First-principles data

DFT-PBE predicts that V2W5N7 (No. 38) ([010], [001] shear strain component = +1.5%) has a calculated band gap of 0.00 eV. r²SCAN+rVV10 predicts that SnGe (No. 216) (at 4 gigapascals) has a calculated band gap of 0.18 eV. revPBE predicts that Pb2AlBiO6 (Fm-3m) (at 12 GPa) has a calculated band gap of 0.41 eV. PBEsol+D3(BJ) gives α-CuInSe2 (uniaxially strained by +1.5% along [110]) a calculated band gap of 0.00 eV. Measurements on CuInSe2 (chalcopyrite, I-42d) find a band gap of 1.05 eV (p-type). DFT-PBE gives MgZnAl4O8 (No. 216) (under biaxial strain of +3.6% in the (001) plane, other dimensions fixed) a calculated band gap of 3.87 eV. DFT-PBEsol predicts that Ti4Ru2CN (No. 164) (constrained to the Ti4Mo2CN lattice) has a calculated band gap of 0.00 eV. PBE+D3(BJ) predicts that CrI2 (P21) has a calculated band gap of 0.20 eV. HSE06@PBE predicts that HfSi3O8 (No. 12) has a calculated band gap of 5.51 eV. DFT-PBE predicts that Hg2NaAlAs2 (No. 72) (constrained to the K2NaAlAs2 lattice) has a calculated band gap of 0.00 eV. DFT-PBEsol predicts that ScInN2 (No. 166) (biaxially strained by +2% in the (0001) plane) has a calculated band gap of 1.10 eV. vdW-DF-cx gives BaCaZr2O6 (No. 123) a calculated band gap of 3.18 eV. RPBE+SOC predicts that WPdSi (I4mm) has a calculated band gap of 0.00 eV.